[r2SCAN] Cr₃RuRh₂ in P4/mmm: Cr 3d PDOS per atom integrated over occupied states = 4.9, mean energy of the filled chromium 3d states measured from the Fermi level = -1.99 eV, Ru 4d PDOS per atom integrated over occupied states = 7.3, mean energy of the filled ruthenium 4d states measured from the Fermi level = -2.63 eV, Rh 4d PDOS per atom integrated over occupied states = 8.3, mean energy of the filled rhodium 4d states measured from the Fermi level = -2.86 eV
[r2SCAN shifted to the HSE06 gap] Tb₃SbO₇ in Cmcm: RI at 589 nm (along a) = 1.97, refractive index for 589 nm light polarised parallel to the b-axis = 1.97, nc(589 nm) = 1.96
[r2SCAN] Hf2RuIn in P4/mmm: stiffness coefficient c11 = 268 GPa, stiffness coefficient c12 = 70.0 GPa, stiffness coefficient c13 = 92.1 GPa, stiffness coefficient c33 = 155 GPa, stiffness coefficient c44 = 20.9 GPa, stiffness coefficient c66 = 61.8 GPa
[r2SCAN+rVV10] Sr3RhBi3 in C2/m: average net Bader charge per Sr atom = 1.35 e, average net Bader charge per Rh atom = -0.94 e, average net Bader charge per Bi atom = -1.04 e
[r2SCAN] Zr4PtAu in P4/mcc: calculated band-gap energy = 0.00 eV
[r2SCAN] Rb2CdZn3F12 in R-3m: on-site magnetic moment m_Cd = 0.04 μB, on-site magnetic moment m_Zn = 0.22 μB
[r2SCAN] CuSe₂ (copper diselenide) in C2/m: Drude plasma frequency = 3.98 eV, root mean square (RMS) electron velocity on the Fermi surface = 4.99 ×10⁵ m/s, interconnect figure of merit ρλ = 16.3 ×10⁻¹⁶ Ω m², minimum plasma frequency = 1.60 eV, maximum Drude plasma frequency = 4.96 eV, electrical resistivity times electron mean free path (ρ·λ) for transport along the best axis = 10.2 ×10⁻¹⁶ Ω m²; vs expt.: CuSe2 (phase not stated): plasma energy 5.4 eV (approximate, free-carrier part with interband transitions removed, reflectivity Drude-oscillator fit)
[r2SCAN] ScRh₂Ge in Cmcm: volume per atom = 15.5 Å^3/atom
[r2SCAN] BaGaAl in C2: bulk resistivity times mean free path along the axis where the product is largest = 46.9 ×10⁻¹⁶ Ω m²
[r2SCAN] CuSiO₃·H₂O in R3̄: magnetic moment per atom = 0.00 μB per atom
[r2SCAN] CuMo2SbO8 in C2/c: G-modulus = 40.9 GPa, Young's modulus = 104 GPa, transverse contraction ratio = 0.27, density ρ = 5.73 g/cc, hydrostatic bulk modulus = 72.7 GPa, universal anisotropic index = 0.55
[r2SCAN] La₃AuAl₃Sn₂ in P6̄2m: small-sphere absorption in water over the 400–700 nm range = 13 μm²/μm³, small-sphere absorption in water over the 700–1350 nm range = 3.9 μm²/μm³
[r2SCAN] AgMnZrS₄ in Imma: stiffness coefficient c11 = 98.8 GPa, stiffness coefficient c12 = 44.3 GPa, stiffness coefficient c13 = 57.1 GPa, stiffness coefficient c22 = 134 GPa, stiffness coefficient c23 = 57.8 GPa, stiffness coefficient c33 = 81.4 GPa
[r2SCAN+rVV10] C16H26Cu2N4O12 in P-1: average net Bader charge per N atom = -0.72 e, average net Bader charge per H atom = 0.25 e, average net Bader charge per Cu atom = 1.19 e, average net Bader charge per C atom = 0.55 e, average net Bader charge per O atom = -1.23 e
[r2SCAN+rVV10] CsBCl₄ in P4₂/nmc: electron DOS effective mass = 0.75 mₑ, effective density of states in the conduction band at 300 K = 1.6e+19 cm⁻³, ΔE to next CB = 0.64 eV, hole effective mass mp* = 2.6 mₑ, valence band DOS mass = 3.7 mₑ, 300 K effective density of valence-band states NV = 1.8e+20 cm⁻³
[r2SCAN+rVV10] Ba₅P₈ in C2/m: stiffness coefficient c11 = 73.4 GPa, stiffness coefficient c12 = 28.4 GPa, stiffness coefficient c13 = 28.0 GPa, stiffness coefficient c22 = 77.7 GPa, stiffness coefficient c23 = 25.4 GPa, stiffness coefficient c33 = 74.2 GPa
[r2SCAN+rVV10] Ca₂RhBi₂ in C2/m: bulk elastic modulus = 52 GPa
[r2SCAN+rVV10 shifted to the HSE06 gap] Rb₅LiO₂Te in P4/mmm: calculated absorption onset relative to the band gap = 0.34 eV, absorption threshold for vertical transitions at α = 10 μm⁻¹ = 3.34 eV, 589 nm absorption coefficient due to k-conserving transitions = 0.017 per μm, limiting efficiency of a 0.5-micrometre-thick solar cell based on the direct absorption spectrum = 13.4 %
[r2SCAN + SOC] MnRuAs in P6̄2m: magnetic anisotropy constant K = -0.71 MJ/m³, magnetocrystalline anisotropy (MCA) = -0.20 meV per magnetic atom, spin contribution to the magnetization = 1.08 T; vs expt.: saturation moment per atom 1.3 μB (Fe2P type)
[r2SCAN] Ba₂RhIr₃Sn₄ in P4̄m2: nearest-neighbour Ir–Sn distance = 2.67 Å, nearest-neighbour Rh–Sn distance = 2.67 Å, nearest-neighbour Ba–Sn distance = 3.54 Å
[r2SCAN+U] MnSeO4·H2O in C2/c: volume per atom = 11.6 Å^3/atom
[r2SCAN] SrPd₄BiAs₂ in P4/mmm: Sr-site Vzz = -2.34 ×10²¹ V/m², asymmetry parameter of the electric field gradient at Sr = 0.00, Sr quadrupolar coupling magnitude = 17.2 MHz, highest NQR transition frequency for Sr = 2.87 MHz, Bi-site Vzz = 17.5 ×10²¹ V/m², asymmetry parameter of the electric field gradient at Bi = 0.00
[r2SCAN] Y2PdCu3 in Fmmm: bulk resistivity times mean free path along the axis where the product is largest = 15.8 ×10⁻¹⁶ Ω m²
[r2SCAN] Mg₂Ag₆In in P4₂/mnm: Drude plasma frequency = 6.69 eV, root mean square (RMS) electron velocity on the Fermi surface = 10.4 ×10⁵ m/s, interconnect figure of merit ρλ = 12.1 ×10⁻¹⁶ Ω m², minimum plasma frequency = 6.60 eV, maximum Drude plasma frequency = 6.85 eV, electrical resistivity times electron mean free path (ρ·λ) for transport along the best axis = 11.3 ×10⁻¹⁶ Ω m²